First-principles data

Calculations on the neutral Sn$_{i}$ defect in ZrMn$_{6}$GaSn$_{5}$ (space group P$\bar{6}$m2, hexagonal) (39-atom simulation cell) with BEEF-vdW yield a density of states within about 0.4 eV of the Fermi level of 0.711 states/eV per atom, a spin polarisation near the Fermi level of -7.83 % and a largest spin moment on one atom of 2.873 μB.

With DFT (LDA), we obtain for the neutral v$_{Lu}$ defect in LuNi$_{4}$Cd (space group F$\bar{4}$3m, cubic) (24-atom simulation cell) a density of states within about 0.4 eV of the Fermi level of 1.099 states/eV per atom.

With optB86b-vdW, we obtain for SnGe2 (space group I-4m2) a density of states within about 0.4 eV of the Fermi level of 0.083 states/eV per atom.

Calculations on Zn substituting for Al in YGaAl2 (space group P4/mmm) (1 in 16) with HISS+SOC yield a density of states within about 0.4 eV of the Fermi level of 0.278 states/eV per atom.

Calculations on a neutral Al interstitial in Sr4MoAlO8 (space group Cmmm) (28-atom cell) with DFT (r2SCAN) yield a density of states within about 0.4 eV of the Fermi level of 0.086 states/eV per atom, a spin polarisation near the Fermi level of 100 % and a net spin moment of the cell of 5 μB.

With r²SCAN+rVV10, we obtain for HgBa$_{2}$CuO$_{4}$ (space group P4/mmm, tetragonal) a density of states within about 0.4 eV of the Fermi level of 0.103 states/eV per atom.

With M11-L, we obtain for the Bi$_{Cd}$ defect in rock salt CdO (1 out of 16) a density of states within about 0.4 eV of the Fermi level of 0.051 states/eV per atom.

With MS-PBEl, we obtain for a neutral C vacancy (next to 3 Nb and 3 Ta) in Ta5Nb3C4 (space group Cm) (36-atom cell) a density of states within about 0.4 eV of the Fermi level of 0.418 states/eV per atom.

Calculations on LiCo2Si (space group Fm-3m) with DFT (r2SCAN) (remark: doubtful) yield a density of states within about 0.4 eV of the Fermi level of 0.503 states/eV per atom.

Calculations on the Pb$_{V}$ defect in NbVW$_{2}$ (space group F$\bar{4}$3m, cubic) (1 out of 8) with r²SCAN+SOC yield a density of states within about 0.4 eV of the Fermi level of 0.758 states/eV per atom.

With DFT (PBEsol), we obtain for TaWMo$_{2}$N$_{4}$ (space group P$\bar{3}$m1, trigonal) a density of states within about 0.4 eV of the Fermi level of 0.366 states/eV per atom.

Calculations on the neutral Sr$_{i}$ defect in Sr$_{3}$MgAg$_{8}$ (space group Cm, monoclinic) (36-atom simulation cell) with DFT (r2SCAN) (remark: doubtful: a label or description may not fit the structure that was computed) yield a density of states within about 0.4 eV of the Fermi level of 0.467 states/eV per atom.